DFT results

* orthorhombic Y3LiAg2Mg3 (No. 38): PET-OMAD-S (machine-learned potential) lowest optical phonon at the zone centre (negative if imaginary) -81.95 cm⁻¹
* MnFeNi6 (P4/mmm): MEAM (force field) lowest optical phonon at the zone centre (negative if imaginary) 78.09 cm⁻¹
* orthorhombic TiGeO4 (No. 65), under 5 GPa pressure: DFT-PBEsol lowest optical phonon at the zone centre (negative if imaginary) 128.0 cm⁻¹
* tetragonal LaNbC2 (No. 123), lattice fixed to that of ScNbC2: DFT-PBEsol lowest optical phonon at the zone centre (negative if imaginary) -381.8 cm⁻¹
* wurtzite CdSe (P63mc), +3% uniaxial strain along [0001]: DFT-PBE lowest optical phonon at the zone centre (negative if imaginary) 33.05 cm⁻¹
* beta-InSe, ε_biax = -4.5% in the (0001) plane, all other strains zero: PBE+D3(BJ) lowest optical phonon at the zone centre (negative if imaginary) 22.81 cm⁻¹
* monoclinic Cu2H2OS (No. 6), ε_biax = +1.6% in the (001) plane: DFT-PBE (remark: doubtful) lowest optical phonon at the zone centre (negative if imaginary) -42.82 cm⁻¹
* trigonal YScBN3 (No. 156): PET-OMat-S (machine-learned potential) lowest optical phonon at the zone centre (negative if imaginary) -514.2 cm⁻¹
* Ru3NiSi8 (Pmmm): MACE-MPA-0 (machine-learned potential) (remark: doubtful: it relaxed to a cell whose proportions differ from the given one's by over 8%) lowest optical phonon at the zone centre (negative if imaginary) 39.51 cm⁻¹
* PbSe (P63/mmc): DFT (r2SCAN) lowest optical phonon at the zone centre (negative if imaginary) 27.79 cm⁻¹
* BVO4 (Cmmm): DFT-PBEsol lowest optical phonon at the zone centre (negative if imaginary) -477.9 cm⁻¹
* trigonal ordered CdS0.5Te0.5 (No. 156), ε_biax = +1% in the (0001) plane: DFT-PBEsol lowest optical phonon at the zone centre (negative if imaginary) 32.06 cm⁻¹